Calculated properties

| compound | space group | theory | remark | result |
|---|---|---|---|---|
| Sc₂Rh₄Ag₂B | I4/mmm | DFT (PBEsol) | without LO-TO splitting | top zone-centre optical mode 606 cm^-1 |
| NbMn₄Mo₅ | P4/mmm | DFT (PBEsol) | - | density of states within about 0.2 eV of the Fermi energy 1.223 states/eV per atom; spin polarization P close to the Fermi level 38.79 %; isotropic shear modulus μ (Hill approximation) 65.67 GPa; VRH-averaged elastic modulus E 179.4 GPa; C11 281.1 GPa; C12 190.4 GPa |
| NaBeAs | P4/nmm | TASK | - | hole eff. mass (directional harmonic avg.) 0.364 m_0 |
| U₂OsC₂ | I4/mmm | DFT (r2SCAN) | doubtful | atomic volume 15 Å3/atom |